{"compound": "a parallel bilayer of GaS sliding from AbbA BccB to AbbA CaaC stacking", "system": "at -2% biaxial strain, sites lettered from the bottom, anions in capitals", "method": "optB86b-vdW", "remark": "not checked against measurements", "lattice parameter fixed to that of the isolated monolayer at the same strain [Å]": 3.520, "change in the electrostatic potential step (top vacuum minus bottom vacuum) [mV]": 34.2, "out-of-plane 2D switchable polarisation (magnitude of ΔP_z/2) [pC/m]": 0.152, "maximum lateral force per unit area during interlayer sliding [MPa]": 281, "2D elastic stiffness constant C11 of the monolayer [N/m]": 99.1, "2D elastic stiffness constant C12 of the monolayer [N/m]": 26.2}
{"compound": "a parallel bilayer of CdI2-type ZnBr2 on PtSe2 sliding from AbC AbC to AbC BcA stacking", "system": "sites lettered from the bottom, anions in capitals, strained to a common lattice", "method": "r2SCAN+rVV10", "remark": "not checked against measurements", "lattice constant [Å]": 3.701, "isotropic in-plane strain imposed on the PtSe2 layer [%]": 0.36, "biaxial strain of the CdI2-type ZnBr2 layer [%]": -0.63, "change in the electrostatic potential step (top vacuum minus bottom vacuum) [mV]": -58.5, "out-of-plane 2D switchable polarisation (magnitude of ΔP_z/2) [pC/m]": 0.259, "interlayer binding energy (in AbC BcA stacking) [meV/Å²]": 15.12}